First-principles data

The (010) face of monoclinic AgAs4Co (P21/c) (12.0 Å film) was studied in GGA-PBEsol, where its DOS near EF (about ±0.2 eV) equals 0.379 states/eV per atom.
The (101) face of tetragonal NiZr2 (I4/mcm) (4.0 Å film) was studied in GGA-PBEsol, where its DOS near EF (about ±0.2 eV) equals 1.177 states/eV per atom.